Computed values

* amorphous InGaZnO_x (In/Ga/Zn molar ratio 2/1/3), Zn atom (bonded to 4 O; 2.47 Å from the defect) at interstitial H (charge -1; as a hydroxyl; nearest metals Zn at 2.5 Å, In at 2.7 Å, Zn at 2.7 Å, Zn at 2.8 Å and In at 3.1 Å): DFT-r2SCAN (remark: not checked against measurements; a learned potential made the glass; metals trap two of the electrons, and in HSE06 such forms are almost never as stable as charge +1; includes a lasting rearrangement of the glass; without the cell's charged background, about 0.2 eV higher per unit of positive charge; with the core hole its sign may differ) initial-state Zn 1s binding energy relative to the average for zinc in the defect-free film 0.57 eV, initial-state Zn 1s core-level shift (CLS) from the same atom's binding energy in the pristine structure -0.30 eV
* gallium zinc oxide (amorphous, 1 Ga per 2 Zn), Zn atom (bonded to 4 O; 2.60 Å from the defect) at interstitial H (charge -1; as a hydroxyl; nearest metals Zn at 2.4 Å, Ga at 2.6 Å, Zn at 2.6 Å, Ga at 2.6 Å and Zn at 3.0 Å): DFT-r2SCAN (remark: not checked against measurements; a learned potential made the glass; metals trap two of the electrons, and in HSE06 such forms are almost never as stable as charge +1; without the cell's charged background, about 0.2 eV higher per unit of positive charge; with the core hole its sign may differ) initial-state Zn 1s binding energy relative to the average for zinc in the defect-free film 0.37 eV, initial-state Zn 1s core-level shift (CLS) from the same atom's binding energy in the pristine structure 0.10 eV
* amorphous In-Zn oxide (In:Zn = 1:5), Zn atom (bonded to 4 O; 3.45 Å from the defect) at interstitial H (charge +1; as a hydroxyl; nearest metals Zn at 2.3 Å, Zn at 2.4 Å, Zn at 2.6 Å, Zn at 2.7 Å and Zn at 2.8 Å): DFT-r2SCAN (remark: not checked against measurements; a learned potential made the glass; includes a lasting rearrangement of the glass; without the cell's charged background, about 0.2 eV higher per unit of positive charge; with the core hole its sign may differ) initial-state Zn 1s binding energy relative to the average for zinc in the defect-free film -0.02 eV, initial-state Zn 1s core-level shift (CLS) from the same atom's binding energy in the pristine structure 0.05 eV
* indium zinc oxide (amorphous, 2 In per 1 Zn), Zn atom (bonded to 4 O; 3.61 Å from the defect) at an O vacancy with one H 3.7 Å away (charge -1; as H on metal; the missing O was bonded to 1 In and 2 Zn; the metals nearest to the vacant site are Zn at 1.7 Å, In at 1.8 Å, Zn at 1.8 Å, Zn at 3.0 Å and In at 3.4 Å): DFT-r2SCAN (remark: not checked against measurements; a learned potential made the glass; it may ionize in a larger cell; metals trap two of the electrons, and in HSE06 such forms are almost never as stable as charge +1; without the cell's charged background, about 0.2 eV higher per unit of positive charge; with the core hole its sign may differ) initial-state Zn 1s binding energy relative to the average for zinc in the defect-free film -0.13 eV, initial-state Zn 1s core-level shift (CLS) from the same atom's binding energy in the pristine structure 0.07 eV
* gallium zinc oxide (amorphous, 1 Ga per 5 Zn), Zn atom (with a share of the trapped electrons; neighbours O at 1.96 and 1.98 Å; nearest metal Zn at 2.35 Å; 3.87 Å from the defect) at interstitial H (charge -1; as a hydroxyl; nearest metals Zn at 2.4 Å, Zn at 2.5 Å, Zn at 2.6 Å, Zn at 2.6 Å and Zn at 2.8 Å): DFT-r2SCAN (remark: not checked against measurements; a learned potential made the glass; it may ionize in a larger cell; metals trap two of the electrons, and in HSE06 such forms are almost never as stable as charge +1; includes a lasting rearrangement of the glass; without the cell's charged background, about 0.2 eV higher per unit of positive charge; with the core hole its sign may differ) initial-state Zn 1s binding energy relative to the average for zinc in the defect-free film 0.96 eV, initial-state Zn 1s core-level shift (CLS) from the same atom's binding energy in the pristine structure 1.00 eV
* amorphous InGaZnO_x (In/Ga/Zn molar ratio 5/1/6), Zn atom (bonded to 4 O; 3.74 Å from the defect) at interstitial H (charge -1; as H on metal; nearest metals Zn at 1.7 Å, In at 1.9 Å, Zn at 2.2 Å, Zn at 3.3 Å and In at 3.5 Å): DFT-r2SCAN (remark: not checked against measurements; a learned potential made the glass; usually not the lowest form at this charge; without the cell's charged background, about 0.2 eV higher per unit of positive charge; with the core hole its sign may differ) initial-state Zn 1s binding energy relative to the average for zinc in the defect-free film 0.03 eV, initial-state Zn 1s core-level shift (CLS) from the same atom's binding energy in the pristine structure 0.07 eV
* gallium zinc oxide (amorphous, 5 Ga per 1 Zn), Zn atom (bonded to 4 O; 2.87 Å from the defect) at interstitial H (charge +1; as a hydroxyl; nearest metals Ga at 2.4 Å, Ga at 2.4 Å, Ga at 2.8 Å, Zn at 2.9 Å and Ga at 3.0 Å): DFT-r2SCAN (remark: not checked against measurements; a learned potential made the glass; without the cell's charged background, about 0.2 eV higher per unit of positive charge; with the core hole its sign may differ) initial-state Zn 1s binding energy relative to the average for zinc in the defect-free film 0.15 eV, initial-state Zn 1s core-level shift (CLS) from the same atom's binding energy in the pristine structure 0.18 eV
* indium zinc oxide (amorphous, 1 In per 1 Zn), Zn atom (neighbours O at 1.95, 1.96, 2.05 and 2.18 Å; H at 1.83 Å; nearest metal Zn at 2.76 Å; 1.83 Å from the defect) at an O vacancy with one H 4.6 Å away (charge -1; as H on metal; the missing O was bonded to 3 In and 1 Zn; the metals nearest to the vacant site are In at 1.7 Å, In at 2.3 Å, In at 2.5 Å, In at 2.5 Å and Zn at 3.5 Å): DFT-r2SCAN (remark: not checked against measurements; a learned potential made the glass; it may ionize in a larger cell; metals trap two of the electrons, and in HSE06 such forms are almost never as stable as charge +1; without the cell's charged background, about 0.2 eV higher per unit of positive charge; with the core hole its sign may differ) initial-state Zn 1s binding energy relative to the average for zinc in the defect-free film 0.15 eV, initial-state Zn 1s core-level shift (CLS) from the same atom's binding energy in the pristine structure 0.21 eV
* indium zinc oxide (amorphous, 1 In per 2 Zn), Zn atom (bonded to 4 O; 2.56 Å from the defect) at an O vacancy holding one H (charge +1; as H on metal; the missing O was bonded to 1 In and 3 Zn; nearest metals Zn at 1.9 Å, Zn at 2.0 Å, In at 2.3 Å, Zn at 2.6 Å and Zn at 3.4 Å): DFT-r2SCAN (remark: not checked against measurements; a learned potential made the glass; without the cell's charged background, about 0.2 eV higher per unit of positive charge; with the core hole its sign may differ) initial-state Zn 1s binding energy relative to the average for zinc in the defect-free film 0.43 eV, initial-state Zn 1s core-level shift (CLS) from the same atom's binding energy in the pristine structure 0.10 eV
* indium zinc oxide (amorphous, 1 In per 3 Zn), Zn atom (bonded to 4 O; 2.04 Å from the defect) at an O vacancy with one H 3.2 Å away (charge -1; as H on metal; the missing O was bonded to 4 Zn; the metals nearest to the vacant site are Zn at 1.5 Å, Zn at 1.6 Å, Zn at 2.0 Å, Zn at 2.7 Å and Zn at 3.2 Å): DFT-r2SCAN (remark: not checked against measurements; a learned potential made the glass; it may ionize in a larger cell; metals trap two of the electrons, and in HSE06 such forms are almost never as stable as charge +1; without the cell's charged background, about 0.2 eV higher per unit of positive charge; with the core hole its sign may differ) initial-state Zn 1s binding energy relative to the average for zinc in the defect-free film -0.30 eV, initial-state Zn 1s core-level shift (CLS) from the same atom's binding energy in the pristine structure -0.08 eV
* amorphous InGaZnO4 (cooled at 3 K/ps), Zn atom (bonded to 4 O; 3.72 Å from the defect) at an O vacancy holding one H (charge -1; as H on metal; the missing O was bonded to 1 In, 1 Ga and 1 Zn; nearest metals Ga at 1.6 Å, In at 1.9 Å, Zn at 1.9 Å, Ga at 3.2 Å and In at 3.5 Å): DFT-r2SCAN (remark: not checked against measurements; a learned potential made the glass; metals trap two of the electrons, and in HSE06 such forms are almost never as stable as charge +1; includes a lasting rearrangement of the glass; without the cell's charged background, about 0.2 eV higher per unit of positive charge; with the core hole its sign may differ) initial-state Zn 1s binding energy relative to the average for zinc in the defect-free film 0.50 eV, initial-state Zn 1s core-level shift (CLS) from the same atom's binding energy in the pristine structure 0.24 eV
* gallium zinc oxide (amorphous, 1 Ga per 1 Zn), Zn atom (bonded to 4 O; to 5 O without the defect; 3.02 Å from the defect) at an O vacancy holding one H (charge -1; as H on metal; the missing O was bonded to 2 Ga and 1 Zn; nearest metals Ga at 1.9 Å, Zn at 2.1 Å, Ga at 2.6 Å, Zn at 3.0 Å and Zn at 3.1 Å): DFT-r2SCAN (remark: not checked against measurements; a learned potential made the glass; metals trap two of the electrons; without the cell's charged background, about 0.2 eV higher per unit of positive charge; with the core hole its sign may differ) initial-state Zn 1s binding energy relative to the average for zinc in the defect-free film -0.05 eV, initial-state Zn 1s core-level shift (CLS) from the same atom's binding energy in the pristine structure -0.16 eV
* amorphous In-Ga-Zn oxide (In:Ga:Zn = 1:3:6), Zn atom (bonded to 4 O; 2.63 Å from the defect) at interstitial H (charge -1; as H on metal; nearest metals Zn at 1.6 Å, In at 2.2 Å, Zn at 2.6 Å, Ga at 2.7 Å and Ga at 3.1 Å): DFT-r2SCAN (remark: not checked against measurements; a learned potential made the glass; usually not the lowest form at this charge; includes a lasting rearrangement of the glass; without the cell's charged background, about 0.2 eV higher per unit of positive charge; with the core hole its sign may differ) initial-state Zn 1s binding energy relative to the average for zinc in the defect-free film 0.01 eV, initial-state Zn 1s core-level shift (CLS) from the same atom's binding energy in the pristine structure 0.06 eV